{"compound": "Y2CN2O2 (11-20) surface", "space_group": "P-3m1", "system": "5.5 Å thin film", "method": "HSE06", "theoretical band-gap energy [eV]": 3.71}
{"compound": "InBi2S4Cl (010) surface", "space_group": "C2/m", "system": "3.9 Å thin film", "method": "HSE06", "theoretical band-gap energy [eV]": 3.30}
{"compound": "HgBeS2 (11-20) surface", "space_group": "R3m", "system": "5.6 Å thin film", "method": "LDA", "theoretical band-gap energy [eV]": 1.63}
{"compound": "ordered Al0.5Ga0.5P0.5Sb0.5", "space_group": "Pm", "method": "SCAN", "theoretical band-gap energy [eV]": 0.23}